Calculations on the reaction Cu(acac)* → Cu* + acac* on Cu(111) (acac: acetylacetonate) with harmonic transition-state theory on r2SCAN+rVV10//rev-vdW-DF2 (remark: the same calculation in rev-vdW-DF2 missed its lab check on barriers) yield a lg(k_fwd/s⁻¹) at 200 °C of 5.9, a lg(k_fwd/s⁻¹) at 300 °C of 7.1, a lg(k_fwd/s⁻¹) at 400 °C of 7.9 and a log10 of the site-normalized backward rate constant in s⁻¹ at unit coverages, 300 °C of 11.3.
Calculations on Al(N(CH3)2)Cl* and Cl* formation from Al(N(CH3)2)Cl2* on the IrAl(110) surface terminated by aluminum and iridium with harmonic transition-state theory on RPBE//rev-vdW-DF2 yield a lg(k_fwd/s⁻¹) at 200 °C of 10.3, a lg(k_fwd/s⁻¹) at 300 °C of 10.8, a lg(k_fwd/s⁻¹) at 400 °C of 11.2, a log10 of the site-normalized backward rate constant in s⁻¹ at unit coverages, 300 °C of 9.6 and a common logarithm of the reaction probability per molecule striking the surface from the gas at 300 °C of 0.0.